Calculated properties

With PET-OMat-S (machine-learned potential), we obtain for InBP2 (space group R3m) a mean atomic volume of 18.3 Å³ per atom.

Calculations on Mn4Pt5Ni7 (space group Cmm2) with DFT-PBE (remark: doubtful) yield a magnetic moment per atom of 1.15 μB per atom.

With HSE06@PBE, we obtain for PbCdSSe(11-20) (space group R3m, rhombohedral) (4.0 Å thin film) an electron affinity χ of 3.15 eV.

Experimentally, Fe2As (P4/nmm) has a = 3.627, c = 5.973 Å (Cu2Sb type). Calculations on tetragonal diiron arsenide (space group P4/nmm, tetragonal) with DFT-PBE yield a lattice constant a of 3.671 Å and a lattice parameter c of 5.785 Å.